r²SCAN, Reuss's bound at 300 K run on YRhB4 in #65 finished: r2SCAN Reuss-averaged bulk modulus at 300 K = 210.6 GPa
DFT (r2SCAN) run on Na2Sr2Ti4VSi2O16(PO4) in C2 finished: largest squared coupling factor of the longitudinal thickness mode = 3.7 %, piezoelectric coefficient e_33 along the direction of its maximum = 1.04 C m⁻², maximum effective transverse piezoelectric coefficient e31,f = 2.63 C m⁻², maximum piezoelectric voltage constant g_33 = 57.0 mV m/N, maximum energy harvesting figure of merit e31,f²/ε = 8.2 GPa, hydrostatic piezoelectric coefficient d_h = 4.3 pC/N
DFT (PBEsol) run on TiRh2As in #225 finished: heat of formation = -0.49 eV/atom
DFT (r2SCAN) run on NaSn in P4/mmm finished: electron-phonon resistivity at 300 K = 18.9 μΩ-cm
r²SCAN+rVV10 run on Hg2Mo3Te3 in #63 finished: heat of formation = -0.18 eV/atom
r²SCAN+U run on CdNiF6 in #149, temperature: 300 finished: four-phonon scattering fraction for heat-carrying modes at 300 K from the Boltzmann transport equation with r2SCAN = 29 %, mean free path above which phonons carry half of the heat at 300 K (Boltzmann transport, r²SCAN) = 10.9 nm
PBEsol with the coupling to phonons run on TaNb2 in #139 finished: γ = 19.73 mJ/(mol K²)
r²SCAN+rVV10 run on Tl4SrI6 in #128 finished: volume = 39.0 Å³ per atom
hybrid DFT (HSE06) run on Ni2MnO4 in #65 finished: volume = 10.1 Å³ per atom
rev-vdW-DF2 run on Th2Pd in I4/mcm finished: heat of formation = -0.52 eV/atom
DFT (r2SCAN) run on Li2PdP in #160 finished: volume = 14.8 Å³ per atom
DFT (r2SCAN) run on SrCaHg6 in #187 finished: heat of formation = -0.44 eV/atom
DFT (PBE) run on CoRuAl2 in #225 finished: volume = 12.6 Å³ per atom
r²SCAN+rVV10 run on RbAlSi2Te6 in #1 finished: heat of formation = -0.45 eV/atom
r²SCAN+rVV10 run on RaThTe4 in #4 finished: calculated E_g (direct) = 0.83 eV
DFT (r2SCAN) run on LaRhSiH in P4/nmm finished: heat of formation = -1.00 eV/atom
r²SCAN+rVV10 run on AuCl in P42/ncm finished: mass per unit volume = 7.96 g/cm^3, E_hull (compound itself excluded from the hull) = 18 meV/atom, cohesive energy of the solid = 2.86 eV/atom [experiment: AuCl (I41/amd): density 7.57 g/cm³, cohesive energy 526 kJ/mol, or 2.73 eV per atom (heats of formation)]
DFT (r2SCAN) run on Cu3S4 in #164 finished: volume = 17.0 Å³ per atom
r²SCANh run on K2NiS2 in #72 finished: magnetic moment per atom = 0.00 μB/atom
r²SCAN+rVV10 run on calcium diantimonide in #11 finished: solar absorptance of a flat surface = 46 %, plasmonic quality factor −ε_1/ε_2 at 1064 nm = 0.00, reflectivity at 1064 nm = 54 %, visible light transmission (VLT) at 10 nm film thickness = 20 %, ΔR between polarizations at 1064 nm = 11 points
DFT (r2SCAN) run on OsSbS in #14 finished: mass per unit volume = 10.21 g/cm^3, E_hull (compound itself excluded from the hull) = -56 meV/atom, cohesive energy of the solid = 4.87 eV/atom [experiment: density 10.35 g/cm³ (arsenopyrite type, 298 K, X-ray density)]
r²SCAN, of the electrons alone, at long wavelengths run on KCaBO3 in #12 finished: n = 1.657, optical birefringence = 0.061
linear response in r²SCAN run on CaYRu4Si4 in P4/mmm finished: e-ph coupling parameter λ from the r²SCAN meta-GGA = 0.32
DFT (r2SCAN) run on SrAu4In2 in #139 finished: heat of formation = -0.49 eV/atom
DFT (PBEsol) run on NaAuSn in Pnma finished: mean linear thermal expansion coefficient at 300 K (full QHA, PBEsol) = 22.3 ppm/°C, PBEsol percentage of the other modes' thermal expansion cancelled at 300 K by phonons that stiffen on expansion = 0.0 %, mean linear CTE mismatch vs 21 × 10⁻⁶/K at 300 K (PBEsol) = 1.1 ppm/°C
DFT (r2SCAN) run on germanium disulfide in #55 finished: mass per unit volume = 3.09 g/cm^3, E_hull (compound itself excluded from the hull) = 42 meV/atom, cohesive energy of the solid = 3.62 eV/atom [experiment: GeS2 (orthorhombic, Fdd2): density 2.94 g/cm³ (287 K); GeS2 (phase not stated): cohesive energy 3.63 eV per atom (heats of formation)]
hybrid DFT (HSE06) run on Li2BaSi in #59 finished: calculated band gap = 0.00 eV
DFT (r2SCAN) run on CaTh2Cu2P4 in #166 finished: magnetic moment per atom = 0.00 μB/atom
DFT (PBEsol) run on ZrGa2 in Imma finished: heat of formation = -0.64 eV/atom
r²SCAN+rVV10 run on cubic cesium lithium molybdate finished: mass per unit volume = 3.40 g/cm^3, cohesive energy of the solid = 5.15 eV/atom
r²SCAN, from the optical spectrum run on CaLuPd2 in #123 finished: intraband plasma frequency = 5.82 eV
DFT (r2SCAN) run on hafnium silicon selenide in #129 finished: r2SCAN electron-phonon resistivity at 300 K in the lowest-resistivity direction = 10.27 μΩ-cm, ρ_max/ρ_min over crystal directions in r2SCAN = 10.77, phonon contribution to the resistivity at 77 K (Ziman formula, r2SCAN meta-GGA) = 1.94 μΩ-cm, phonon-limited temperature coefficient of resistivity α (r2SCAN, 300 K) = 0.394 % per K, Drude relaxation time at 300 K (r2SCAN) = 26.9 fs, r2SCAN plasma frequency = 3.51 eV